With r2SCAN+rVV10, we obtain for Au2SnF8 [P-1] a magnetic moment of 0.00 μB/atom.